DFT results

According to optPBE-vdW, the germanium disulfide(010) surface (Fdd2) (20.7 Å film) has a valence band maximum below the vacuum level of 6.4 eV.

According to r2SCAN, the (11-20) surface of Pb3Sn2Se5 (R-3m) (4.3 Å film) has a valence band maximum below the vacuum level of 4.8 eV.

At the PBEsol level, the Al$_2$As$_3$Ga(100) surface (Cmc2$_1$) (12.0 Å film) shows a valence band maximum below the vacuum level of 5.3 eV.

At the r2SCAN level, the H$_2$HfTe(11$\bar{2}$0) surface (R3m) (10.6 Å film) shows a valence band maximum below the vacuum level of 5.0 eV.

At the r2SCAN level, the chromium(III) oxide(010) surface (Immm) (3.9 Å film) (remark: not the ground state) shows a valence band maximum below the vacuum level of 4.7 eV.

According to PBEsol, the In$_3$ScSe$_6$Y$_2$(010) surface (C2/m) (6.0 Å film) has a valence band maximum below the vacuum level of 3.7 eV.

At the LDA level, the ilmenite zinc metastannate(0001) surface (9.4 Å film) shows a valence band maximum below the vacuum level of 7.2 eV.

At the LDA level, the CdNa$_2$O$_4$Ti(100) surface (I$\bar{4}$) (7.6 Å film) shows a valence band maximum below the vacuum level of 6.0 eV.